First-principles data

At the harmonic transition-state theory on RPBE//rev-vdW-DF2 level, the reaction CH3CH2OH* → CH2CH2OH* + H* on Mo(110) precovered with 5.3 I per nm² (1.12 nm² cell) (remark: the layer rearranges into a higher form than its reference, and a lower one may exist; the barrier may be too high, as the path starts above the reactants' lowest state; the reactant is unbound in this method, so this means little) shows a log10 of the forward rate constant in s⁻¹ (200 °C) of -5.4, a log10 of the forward rate constant in s⁻¹ (300 °C) of -2.5 and a log10 of the forward rate constant in s⁻¹ (400 °C) of -0.4.
At the harmonic transition-state theory on RPBE//rev-vdW-DF2 level, HI* → H* + I* on PF3-precovered Rh(111) (3.0 PF3/nm²) (1.01 nm² surface supercell) (remark: the saddle is mainly another motion than the bond's breaking) shows a log10 of the forward rate constant in s⁻¹ (200 °C) of 13.0, a log10 of the forward rate constant in s⁻¹ (300 °C) of 13.1, a log10 of the forward rate constant in s⁻¹ (400 °C) of 13.1 and a log10 of the backward rate constant in s⁻¹ (300 °C, per site at unit coverages) of -1.6.
According to harmonic transition-state theory on rev-vdW-DF2, the reaction Ir(MeCp)(cod)* → Ir(cyclo[C(CH2)CHCHCHCH])(cod)* + H* on Ir(111) precovered with 5.6 NH per nm² (1.61 nm² cell, cod: 1,5-cyclooctadiene) (remark: this method missed its lab check on clean surfaces' barriers; the layer has a lower arrangement that the search missed; the barrier may be too high, as the path starts above the reactants' lowest state; the search may have missed a lower arrangement of the layer; may be too fast, as any rise to the separated fragments isn't counted) has a log10 of the forward rate constant in s⁻¹ (200 °C) of 0.7, a log10 of the forward rate constant in s⁻¹ (300 °C) of 2.8 and a log10 of the forward rate constant in s⁻¹ (400 °C) of 4.3.
At the harmonic transition-state theory on r2SCAN+rVV10//rev-vdW-DF2 level, the reaction Zr(MeCp)* → Zr(cyclo[C(CH2)CHCHCHCH])* + H* on Al-terminated D023-ZrAl3(110) (remark: the same calculation in rev-vdW-DF2 missed its lab check on barriers; the barrier may be too low, as DFT didn't follow the whole path) shows a log10 of the forward rate constant in s⁻¹ (200 °C) of 3.0, a log10 of the forward rate constant in s⁻¹ (300 °C) of 4.6, a log10 of the forward rate constant in s⁻¹ (400 °C) of 5.7 and a log10 of the backward rate constant in s⁻¹ (300 °C, per site at unit coverages) of 6.5.
At the harmonic transition-state theory on RPBE//rev-vdW-DF2 level, the reaction (CH3)3CNH2* → CH3C(CH2)(CH3)NH2* + H* on Ru(0001) precovered with 1.9 chd per nm² (1.59 nm² cell, chd: 1,3-cyclohexadiene) (remark: may be too fast, as any rise to the separated fragments isn't counted; the reactant is unbound in this method, so this means little) shows a log10 of the forward rate constant in s⁻¹ (200 °C) of 2.6, a log10 of the forward rate constant in s⁻¹ (300 °C) of 4.2 and a log10 of the forward rate constant in s⁻¹ (400 °C) of 5.4.
According to harmonic transition-state theory on RPBE//rev-vdW-DF2, CH3CH2NHCH3(ads) → CH3CHNHCH3(ads) + H(ads) on CoSi2(110) with mixed Co/Si termination has a log10 of the forward rate constant in s⁻¹ (200 °C) of 0.8, a log10 of the forward rate constant in s⁻¹ (300 °C) of 2.8, a log10 of the forward rate constant in s⁻¹ (400 °C) of 4.3, a log10 of the backward rate constant in s⁻¹ (300 °C, per site at unit coverages) of 4.8 and a log10 of the reaction probability per collision from the gas (300 °C) of -11.5.
According to harmonic transition-state theory on optB88-vdW//rev-vdW-DF2, conversion of surface-bound cyclo[CCCH2CHCCHCH2CH] to cyclo[CCCHCH2CHCCHCH] by O adatoms, with OH* as co-product, on Pt(111) (remark: the same calculation in rev-vdW-DF2 missed its lab check on barriers) has a log10 of the forward rate constant in s⁻¹ (200 °C, per site at unit coverages) of -1.6, a log10 of the forward rate constant in s⁻¹ (300 °C, per site at unit coverages) of 1.1, a log10 of the forward rate constant in s⁻¹ (400 °C, per site at unit coverages) of 2.9 and a log10 of the backward rate constant in s⁻¹ (300 °C, per site at unit coverages) of 1.8.
According to harmonic transition-state theory on rev-vdW-DF2, TiF2_ads + H_ads → TiF_ads + HF_ads on mixed Si/Ti-terminated C54-TiSi2(131) (a < b < c) (remark: this method missed its lab check on barriers) has a log10 of the forward rate constant in s⁻¹ (200 °C, per site at unit coverages) of -15.6, a log10 of the forward rate constant in s⁻¹ (300 °C, per site at unit coverages) of -10.5, a log10 of the forward rate constant in s⁻¹ (400 °C, per site at unit coverages) of -6.9 and a log10 of the backward rate constant in s⁻¹ (300 °C, per site at unit coverages) of 10.0.
At the harmonic transition-state theory on RPBE//rev-vdW-DF2 level, the reaction AlH3(N(CH3)3)* → AlH3* + N(CH3)3* on Al-terminated Al3Ta(110) precovered with 5.7 I per nm² (1.4 nm² surface supercell) (remark: the layer rearranges into a higher form than its reference, and a lower one may exist; an adsorbed state may be short-lived; the surface itself rearranges; only an estimate, as no saddle converged; may be too fast, as any rise to the separated fragments isn't counted) shows a log10 of the forward rate constant in s⁻¹ (200 °C) of 5.1, a log10 of the forward rate constant in s⁻¹ (300 °C) of 6.6 and a log10 of the forward rate constant in s⁻¹ (400 °C) of 7.7.
At the harmonic transition-state theory on rev-vdW-DF2 level, the elementary step CH2NH2* → CH2* + NH2* over (Ni,Si)-terminated NiSi(010) indexed with b < a < c (remark: this method missed its lab check on barriers) shows a log10 of the forward rate constant in s⁻¹ (200 °C) of 2.2, a log10 of the forward rate constant in s⁻¹ (300 °C) of 4.3, a log10 of the forward rate constant in s⁻¹ (400 °C) of 5.9 and a log10 of the backward rate constant in s⁻¹ (300 °C, per site at unit coverages) of -0.5.
According to harmonic transition-state theory on optB88-vdW//rev-vdW-DF2, the transfer of the cyclic ligand from Ni(cyclo[C(CHCH3)CHCHCHCH])* to the Al-terminated Ni2Al3(10-11) surface, leaving a bare Ni adatom (remark: the same calculation in rev-vdW-DF2 missed its lab check on barriers; the surface itself rearranges) has a log10 of the forward rate constant in s⁻¹ (200 °C) of -0.5, a log10 of the forward rate constant in s⁻¹ (300 °C) of 1.8 and a log10 of the forward rate constant in s⁻¹ (400 °C) of 3.5.
At the harmonic transition-state theory on RPBE//rev-vdW-DF2 level, bond scission in MoP(PF3)3* to give MoP(PF3)2* and PF3* on a β-Mo2N(001) slab terminated by Mo and N atoms (remark: the program warned about an electronic state; only an estimate, as no saddle converged) shows a log10 of the forward rate constant in s⁻¹ (200 °C) of 4.1, a log10 of the forward rate constant in s⁻¹ (300 °C) of 5.5, a log10 of the forward rate constant in s⁻¹ (400 °C) of 6.5 and a log10 of the backward rate constant in s⁻¹ (300 °C, per site at unit coverages) of 10.1.
According to harmonic transition-state theory on optB88-vdW//rev-vdW-DF2, the reaction SiHBr2* → SiBr2* + H* on Si-terminated HfSi(210) (axes b < c < a) (remark: the same calculation in rev-vdW-DF2 missed its lab check on barriers) has a log10 of the forward rate constant in s⁻¹ (200 °C) of 3.6, a log10 of the forward rate constant in s⁻¹ (300 °C) of 5.3, a log10 of the forward rate constant in s⁻¹ (400 °C) of 6.5 and a log10 of the backward rate constant in s⁻¹ (300 °C, per site at unit coverages) of 6.6.
At the harmonic transition-state theory on RPBE//rev-vdW-DF2 level, the reaction Al(CH3)2Cl* → Al(CH3)Cl* + CH3* on Al-terminated θ-CuAl2(001) precovered with 3.8 (Cp) per nm² (1.83 nm² surface supercell) (remark: the surface itself rearranges; an adsorbed state may be short-lived; the barrier may be far too high, as the path may not begin at the reactant's lowest pose; the layer rearranges into a higher form than its reference, and a lower one may exist; the search may have missed a lower arrangement of the layer; may be too fast, as any rise to the separated fragments isn't counted) shows a log10 of the forward rate constant in s⁻¹ (200 °C) of -14.4, a log10 of the forward rate constant in s⁻¹ (300 °C) of -10.0 and a log10 of the forward rate constant in s⁻¹ (400 °C) of -6.9.
According to harmonic transition-state theory on rev-vdW-DF2, Ni(tmeda)Cl2* + Al(CH3)2Cl* → Ni(tmeda)Cl* + Al(CH3)2Cl2* on Al-terminated NiAl(100) (tmeda: tetramethylethylenediamine) (remark: this method missed its lab check on barriers; the barrier may be far too high, as the path may not begin at the reactant's lowest pose) has a log10 of the forward rate constant in s⁻¹ (200 °C, per site at unit coverages) of -1.0, a log10 of the forward rate constant in s⁻¹ (300 °C, per site at unit coverages) of 1.6, a log10 of the forward rate constant in s⁻¹ (400 °C, per site at unit coverages) of 3.4 and a log10 of the backward rate constant in s⁻¹ (300 °C, per site at unit coverages) of 2.8.
At the harmonic transition-state theory on rev-vdW-DF2 level, the reaction Al(CH3)2Cl* → Al(CH3)Cl* + CH3* on Al-terminated γ-TiAl(110) precovered with 17.5 F per nm² (1.37 nm² cell) (remark: this method missed its lab check on clean surfaces' barriers; the surface itself rearranges; the layer has a lower arrangement that the search missed; the barrier may be too high, as the path starts above the reactants' lowest state; the search may have missed a lower arrangement of the layer; may include a further rebuilding of the surface; DFT didn't follow the whole path; may be too fast, as any rise to the separated fragments isn't counted) shows a log10 of the forward rate constant in s⁻¹ (200 °C) of -0.1, a log10 of the forward rate constant in s⁻¹ (300 °C) of 2.1 and a log10 of the forward rate constant in s⁻¹ (400 °C) of 3.7.
According to harmonic transition-state theory on optB88-vdW//rev-vdW-DF2, the reaction Zr(CH3O)(MeCp)(CH3)* → Zr(MeCp)(CH3)* + CH3O* on Si-terminated ZrSi2(021) (axes c < a < b) (remark: the same calculation in rev-vdW-DF2 missed its lab check on barriers) has a log10 of the forward rate constant in s⁻¹ (200 °C) of 4.9, a log10 of the forward rate constant in s⁻¹ (300 °C) of 6.4, a log10 of the forward rate constant in s⁻¹ (400 °C) of 7.4 and a log10 of the backward rate constant in s⁻¹ (300 °C, per site at unit coverages) of 4.5.